At the DFT (r2SCAN) level, iridium-193 Mössbauer spectra of BaIr2Ga2 (space group Fddd, #70) shows a δ(Ir) relative to metallic Ir of 0.02 mm/s.

At the DFT (r2SCAN) level, Ir2Sn3 (space group P63/mmc) shows an average Bader charge of Ir of -1.15 e and an average Bader charge of Sn of 0.77 e.

According to DFT (r2SCAN), La6MgNi2 (space group Immm, #71) has a bulk resistivity times mean free path along the axis where the product is largest of 35.5 ×10⁻¹⁶ Ω m².

According to DFT (r2SCAN), Ca8AuSn2 (space group C2/m, #12) has a Fermi-level density of states g(EF) in the presence of SOC of 0.39 per eV per atom.

At the DFT (r2SCAN) level, YPtIn5 (space group P4/mmm) shows an unscreened free-carrier plasma energy ħω_p of 5.57 eV, a minimum unscreened ħω_p over polarizations of 4.22 eV, an energy of the lowest-lying plasmon of 12.10 eV, a plasmonic quality factor −ε1/ε2 at 633 nm of 0.11, a solar absorptance αs (opaque) of 35 % and a T_lum (film thickness 10 nm) of 17 %.

At the DFT (r2SCAN) level, Ge5Se6 (space group C2/m) shows a bulk resistivity times mean free path along the axis where the product is largest of 31.7 ×10⁻¹⁶ Ω m².

At the r2SCAN+rVV10 shifted to the HSE06 gap level, K2Cu2PdCl6 (space group C2/m, #12) shows a RI (long-wavelength limit) of 2.06, an ε∞ of 4.26, a refractive index at 589 nm of 2.97, a birefringence Δn at long wavelengths of 0.488, a birefringence at 589 nm of 1.980 and a direct absorption onset at α = 1 μm⁻¹ of 1.94 eV.

According to DFT (r2SCAN), Rh2Zn3Sn2 (space group P6_3/mmc, #194) has an unscreened free-carrier plasma energy ħω_p of 5.50 eV, a minimum unscreened ħω_p over polarizations of 4.20 eV, an energy of the lowest-lying plasmon of 14.45 eV, a solar absorptance αs (opaque) of 37 %, a T_lum (film thickness 10 nm) of 34 % and a width of the hyperbolic frequency range of 0.00 eV.